Computed values

GaAs(100)-(2×2), ending in As-S pairs, recoil ejection of Ga from the surface, kick along the outward normal to the Ga atom, which has 3 Ga-As and 1 Ga-S bonds to the surface and lies 1.50 Å below the highest atom, 1.28 nm² cell at 0 K, one trajectory after a recoil of 9.38 eV
functional: r2SCAN molecular dynamics
displacement of Ga along the outward surface normal after 224.17 fs: 6.54 Å